Computed values

Compound & Space group & Functional & Result & expt. \\
\hline
Ta4ReP5 & I4/m & r²SCAN & crystallographic density D$_x$ 11.05 g/cm³; decomposition energy (negative if stable) 602 meV/atom; cohesive energy (E$_{coh}$) 5.93 eV atom⁻¹; D(E$_F$) 0.45 per eV per atom & - \\
YbAg$_4$ & #87 & r²SCAN & crystallographic density D$_x$ 10.39 g/cm³; cohesive energy (E$_{coh}$) 2.89 eV atom⁻¹; D(E$_F$) 0.859 per eV per atom & - \\
Li$_2$BAsO$_4$ & #9 & r²SCAN & crystallographic density D$_x$ 2.51 g/cm³; decomposition energy (negative if stable) 50 meV/atom; cohesive energy (E$_{coh}$) 5.06 eV atom⁻¹ & - \\
NaSrLaBr$_6$ & #163 & r²SCAN & crystallographic density D$_x$ 3.75 g/cm³; cohesive energy (E$_{coh}$) 3.83 eV atom⁻¹ & - \\
Rb$_2$SnBr$_4$ & #123 & r2SCAN+rVV10 & crystallographic density D$_x$ 3.73 g/cm³; decomposition energy (negative if stable) 164 meV/atom; cohesive energy (E$_{coh}$) 2.94 eV atom⁻¹ & - \\
PaPt$_5$ & #216 & r²SCAN & crystallographic density D$_x$ 19.23 g/cm³; decomposition energy (negative if stable) -22 meV/atom; cohesive energy (E$_{coh}$) 6.61 eV atom⁻¹; D(E$_F$) 0.38 per eV per atom & - \\
NaN3 & C2/m & r²SCAN & crystallographic density D$_x$ 1.93 g/cm³; cohesive energy (E$_{coh}$) 3.99 eV atom⁻¹ & NaN3 (hexagonal, R-3m): density = 1.846 g/cm³ (293 K) \\
Be$_5$Te$_3$Se$_2$ & #119 & r2SCAN+rVV10 & crystallographic density D$_x$ 4.82 g/cm³; decomposition energy (negative if stable) 34 meV/atom; cohesive energy (E$_{coh}$) 3.86 eV atom⁻¹ & - \\